formula & case & functional & remark & result \\
\hline
N on O's site with added F near the interface of amorphous Al2O3 on amorphous InGaZnO4 & 0.2 Å into the amorphous InGaZnO4 from interface 1 & r2SCAN & one site in one model; one charge is only metastable; the glass itself may hold the carrier; includes a wider rearrangement of the stack; its depth differs with its charge; the same calculation in HSE06 missed its lab check & transition level above valence band of amorphous InGaZnO4 (+4/+3) 2.24 eV; transition level above valence band of amorphous InGaZnO4 (+4/+1) 1.74 eV \\
an O vacancy near the interface of amorphous HfO2 on amorphous InGaZnO4 & 0.0 Å into the amorphous HfO2 from interface 1 & HISS & one site in one model; one charge is only metastable; includes a wider rearrangement of the stack; a lower structure may be missing; the same calculation in HSE06 missed its lab check & transition level above valence band of amorphous InGaZnO4 (+2/+1) 4.88 eV; transition level above valence band of amorphous InGaZnO4 (+2/0) 4.09 eV \\
NH-decorated oxygen vacancy close to the a-SiO$_2$/a-InGaZnO$_4$ interface in model 2 & z = 2.3 Å into amorphous InGaZnO$_4$, with z = 0 at interface 1 & HSE06 & one site in one model; the passivant doesn't stay bonded at the defect; includes a wider rearrangement of the stack; this method missed its lab check & transition level above valence band of amorphous InGaZnO4 (+2/0) 1.59 eV \\